Calculations on Rb₃Pa₂UAs₆ (C2/m) with r²SCAN+rVV10 shifted to the HSE06 gap yield a refractive index at 589 nm (perpendicular to the ab plane) of 3.00, a refractive index at 589 nm (along a) of 3.98 and a refractive index at 589 nm (along b) of 4.03.
With DFT (r2SCAN), we obtain for AgSnF₅ (C2/c) a volume of 16.5 Å³/atom.
Calculations on YScGa6 (P4/mmm) with DFT (r2SCAN) yield a resistivity times mean free path along worst axis of 10.4 ×10⁻¹⁶ Ω m².
With DFT (r2SCAN), we obtain for Nb2Rh3Zn (P4/mmm) an interband ε2 (3 eV) of 19 and an interband ε2 (5 eV) of 13.
With r²SCAN+rVV10 shifted to the HSE06 gap, we obtain for Cs₂MnAuSe₄ (Amm2) a refractive index at long wavelengths of 2.23, an electronic permittivity of 4.99, a refractive index at 589 nm of 2.63, a birefringence at long wavelengths of 0.873, a birefringence at 589 nm of 1.529 and an onset of direct absorption at 1 per μm of 2.38 eV.
Calculations on K3Sr2TaO6 (C2/m) with hybrid DFT (HSE06) yield a calculated band gap of 5.18 eV.
With DFT (r2SCAN), we obtain for NaEuMo2O8 (I-4) a mean electron mass of 42.00 m_e.
Calculations on RhPt12Ga3 (P4/mmm) with DFT (r2SCAN) yield a site moments (Rh) of 1.00 μB.
With r²SCAN+rVV10, we obtain for SrMo₆Te₆ (P6̄) a mean Bader basin volume (Sr) of 19.9 Å³, a mean Bader basin volume (Mo) of 15.3 Å³ and a mean Bader basin volume (Te) of 37.6 Å³.
With r²SCAN+rVV10, we obtain for C13H12N4O7 (P-1) a nearest neighbours (H–N) of 1.01 Å, a nearest neighbours (H–O) of 1.05 Å, a nearest neighbours (C–H) of 1.08 Å, a nearest neighbours (C–O) of 1.23 Å, a nearest neighbours (O–N) of 1.23 Å and a nearest neighbours (C–N) of 1.33 Å.
Calculations on cubic double perovskite Sr₂CrReO₆ with r²SCAN+U yield a states at the Fermi level of 0.26 per eV per atom.
With r²SCAN+rVV10, we obtain for Sr₆RhIr (C2/m) a volume of 40.9 Å³/atom.